neutral Tl atom interacting with a second neutral Tl atom in vacuum, collision: head-on, energy: CM frame, electronic state: lowest found | scalar-relativistic MP2 (remark: not checked against measurements) | distance of closest approach (at 300 eV) 1.075 Å
the reaction CH3O* → HCHO* + H* on Cu(111) | harmonic transition-state theory on optB88-vdW//rev-vdW-DF2 (remark: the same calculation in rev-vdW-DF2 missed its lab check on barriers) | log10 of the forward rate constant in s⁻¹ (200 °C) 1.2 | log10 of the forward rate constant in s⁻¹ (300 °C) 3.3 | log10 of the forward rate constant in s⁻¹ (400 °C) 4.9 | log10 of the backward rate constant in s⁻¹ (300 °C, per site at unit coverages) 11.0